DFT results

According to RPBE, S substituting for Ti at the (131) twin boundary in C54 TiSi2 (1.37 solutes/nm², a < b < c setting) (remark: not checked against measurements) has a segregation energy at the most favourable site relative to the corresponding bulk TiSi2 site, negative if bound of -0.80 eV.